Compound  Symmetry  Functional  Result
Hf3Ir2ZnSb4  I-42d, #122  r2SCAN meta-GGA  D_calc 11.93 g/cm3; E_coh 4.98 eV/atom
Mg6SbAsN2  P4/mmm  HSE06 with spin-orbit coupling where it matters, at 300 K  m*_DOS,h (HSE06) 0.45 m_0